monoclinic HfO2 (P21/c), Li on Hf's site, net spin 2 μB at charge +1 and 1 μB at charge 0 by HISS + one-dimensional multiphonon theory with HSE06 coupling (remark: the same atoms are lower as another defect; the host also self-traps holes; from an extrapolated curve; near or past the s-wave limit, so it only shows fast capture; such values missed their lab check badly, and real capture can be far faster) => hole trapping cross-section at 300 K, direct multiphonon mechanism, trap charge 0 before capture 1e-14 cm²
beta-Ga2O3 (C2/m), C on O's site, on the O site with 3 Ga neighbours at a mean 1.87 Å, net spin 1 μB at charge +1 and 0 μB at charge 0 by HISS + one-dimensional multiphonon theory with HSE06 coupling (remark: one charge is never the lowest (negative U); other routes probably dominate; such values missed their lab check badly, and real capture can be far faster) => direct multiphonon electron capture cross-section at 300 K, charge state +1 4.8e-18 cm²
Si, pair made of Fe at an interstitial site and H at an interstitial site, net spin 2 μB at charge +1 and 3 μB at charge 0, in a metastable form at charge 0 by r2SCAN + one-dimensional multiphonon theory with HSE06 coupling (remark: one vibration describes it poorly; from an extrapolated curve; near or past the s-wave limit, so it only shows fast capture; such values missed their lab check badly, and real capture can be far faster) => direct multiphonon electron capture cross-section at 300 K, charge state +1 9e-14 cm²
β-Si3N4 (#176), Ag at an interstitial site, net spin 0 μB at charge +1 and 1 μB at charge 0 by HSE06 + one-dimensional multiphonon theory (remark: from an extrapolated curve; other routes probably dominate; such values missed their lab check badly, and real capture can be far faster) => direct multiphonon electron capture cross-section at 300 K, charge state +1 4e-15 cm², direct multiphonon electron capture cross-section at 150 K, charge state +1 7.3e-15 cm², direct multiphonon electron capture cross-section at 450 K, charge state +1 3.1e-15 cm², nonradiative electron capture coefficient at 300 K, direct multiphonon emission, for a center initially in charge state +1 5.6e-08 cm³/s, Ea of the electron capture cross section around 300 K, defect initially in charge state +1 -0.02 eV
InGaZnO4 (P2/m), vacancy of O next to a vacancy of O, with its cations ordered, on the O site with 3 In + 1 Zn neighbours at a mean 2.12 Å and the O site with 3 In + 1 Zn neighbours at a mean 2.12 Å, net spin 1 μB at charge +1 and 0 μB at charge 0, in a metastable form at charge 0 by DD-r2SCAN + one-dimensional multiphonon theory with HSE06 coupling (remark: one charge is never the lowest (negative U); other routes probably dominate; such values missed their lab check badly, and real capture can be far faster) => direct multiphonon electron capture cross-section at 300 K, charge state +1 8.2e-17 cm²
4H-SiC, Ti at an interstitial site, net spin 2 μB at charge +2 and 3 μB at charge +1 by DD-r2SCAN + one-dimensional multiphonon theory with HSE06 coupling (remark: from an extrapolated curve; other routes probably dominate; depends on where the coupling is taken; such values missed their lab check badly, and real capture can be far faster) => direct multiphonon electron capture cross-section at 300 K, charge state +2 2.7e-21 cm²
alpha-Al2O3, substitutional Ru impurity at the Al site, net spin 0 μB at charge -1 and 1 μB at charge -2 by r2SCAN + one-dimensional multiphonon theory with HSE06 coupling (remark: one charge is never the lowest (negative U); from an extrapolated curve; such values missed their lab check badly, and real capture can be far faster) => direct multiphonon electron capture cross-section at 300 K, charge state -1 4.6e-24 cm²
bixbyite In2O3 (#206), substitutional Al impurity at the In site, on the In site with 6 O neighbours at a mean 2.18 Å, net spin 1 μB at charge +1 and 0 μB at charge 0, in a metastable form at charge +1 by HSE06 + one-dimensional multiphonon theory (remark: other routes probably dominate; such values missed their lab check badly, and real capture can be far faster) => direct multiphonon electron capture cross-section at 300 K, charge state +1 2.6e-18 cm², direct multiphonon electron capture cross-section at 150 K, charge state +1 4.7e-19 cm², direct multiphonon electron capture cross-section at 450 K, charge state +1 8.2e-18 cm², nonradiative electron capture coefficient at 300 K, direct multiphonon emission, for a center initially in charge state +1 6.6e-11 cm³/s, Ea of the electron capture cross section around 300 K, defect initially in charge state +1 0.08 eV
GaN, pair made of a substitutional Ge impurity at the Ga site and H at an interstitial site, net spin 0 μB at charge +2 and 1 μB at charge +1, in a metastable form at charge +2 by DD-r2SCAN + one-dimensional multiphonon theory with HSE06 coupling (remark: one charge is never the lowest (negative U); the pair isn't bound at some charges; from an extrapolated curve; such values missed their lab check badly, and real capture can be far faster) => direct multiphonon electron capture cross-section at 300 K, charge state +2 1.4e-13 cm²
HfZrO4 (Pc), W on Hf's site, net spin 3 μB at charge -1 and 2 μB at charge -2 by DD-r2SCAN + one-dimensional multiphonon theory with HSE06 coupling (remark: one charge is never the lowest (negative U); from an extrapolated curve; such values missed their lab check badly, and real capture can be far faster) => direct multiphonon electron capture cross-section at 300 K, charge state -1 1.6e-16 cm²
GaP, substitutional O impurity at the P site, net spin 1 μB at charge 0 and 0 μB at charge -1 by HSE06 + one-dimensional multiphonon theory (remark: one vibration describes it poorly; from an extrapolated curve; other routes probably dominate; such values missed their lab check badly, and real capture can be far faster) => hole trapping cross-section at 300 K, direct multiphonon mechanism, trap charge -1 before capture 5.8e-16 cm², hole trapping cross-section at 150 K, direct multiphonon mechanism, trap charge -1 before capture 1.4e-16 cm², hole trapping cross-section at 450 K, direct multiphonon mechanism, trap charge -1 before capture 1.2e-15 cm², Cp (300 K, direct multiphonon capture, defect charge q = -1 before capture) 8.3e-09 cm³/s, Ea of the hole-capture cross-section σp(T) around 300 K (initial charge state q = -1) 0.05 eV
InP, substitutional Ir impurity at the In site, net spin 0 μB at charge +2 and 1 μB at charge +1 by HSE06 + one-dimensional multiphonon theory (remark: such values missed their lab check badly, and real capture can be far faster) => hole trapping cross-section at 300 K, direct multiphonon mechanism, trap charge +1 before capture 1.2e-15 cm², hole trapping cross-section at 150 K, direct multiphonon mechanism, trap charge +1 before capture 4.1e-16 cm², hole trapping cross-section at 450 K, direct multiphonon mechanism, trap charge +1 before capture 1.8e-15 cm², Cp (300 K, direct multiphonon capture, defect charge q = +1 before capture) 1.7e-08 cm³/s, Ea of the hole-capture cross-section σp(T) around 300 K (initial charge state q = +1) 0.03 eV
zircon-type HfSiO4, H at an interstitial site, net spin 1 μB at charge 0 and 0 μB at charge -1 by HISS + one-dimensional multiphonon theory with HSE06 coupling (remark: one charge is never the lowest (negative U); one vibration describes it poorly; other routes probably dominate; such values missed their lab check badly, and real capture can be far faster) => hole trapping cross-section at 300 K, direct multiphonon mechanism, trap charge -1 before capture 1.7e-19 cm²
Ge, pair made of a vacancy and H at an interstitial site, net spin 1 μB at charge 0 and 0 μB at charge -1 by DD-r2SCAN + one-dimensional multiphonon theory with HSE06 coupling (remark: the spin is unsure; a lower electronic state was found; from an extrapolated curve; near or past the s-wave limit, so it only shows fast capture; such values missed their lab check badly, and real capture can be far faster) => hole trapping cross-section at 300 K, direct multiphonon mechanism, trap charge -1 before capture 7.2e-14 cm²
cubic diamond (C), substitutional F, net spin 2 μB at charge -1 and 1 μB at charge -2 by HSE06 + one-dimensional multiphonon theory (remark: from an extrapolated curve; such values missed their lab check badly, and real capture can be far faster) => direct multiphonon electron capture cross-section at 300 K, charge state -1 3.1e-19 cm², direct multiphonon electron capture cross-section at 150 K, charge state -1 3.5e-20 cm², direct multiphonon electron capture cross-section at 450 K, charge state -1 7.9e-19 cm², nonradiative electron capture coefficient at 300 K, direct multiphonon emission, for a center initially in charge state -1 5.2e-12 cm³/s, Ea of the electron capture cross section around 300 K, defect initially in charge state -1 0.07 eV
zinc-blende Si0.5Ge0.5, pair made of a substitutional Ga impurity at the Si site and a missing Si atom, an ordered alloy, net spin 1 μB at charge -2 and 0 μB at charge -3 by DD-r2SCAN + one-dimensional multiphonon theory with HSE06 coupling (remark: the same atoms are lower as another defect; the pair isn't bound at some charges; such values missed their lab check badly, and real capture can be far faster) => direct multiphonon electron capture cross-section at 300 K, charge state -2 1.6e-18 cm²